Calculated properties

WC run on HfMg₂GeO₆ in R3, rhombohedral, +2.4% uniaxial strain parallel to [0001] finished: calculated energy gap = 3.91 eV
PBEsol run on SbAlPAs in I41md finished: calculated energy gap = 0.00 eV
r2SCAN-L run on zircon-type hafnium silicate, (001) biaxial strain, ε = -0.5% finished: calculated energy gap = 5.66 eV; vs measured: unstrained HfSiO4 (amorphous): band gap 6.0 eV
r2SCAN+D3(BJ) run on BTe₃O₃F₁₅ in P6₃/m, hexagonal, (0001) biaxial strain, ε = -3% finished: calculated energy gap = 5.04 eV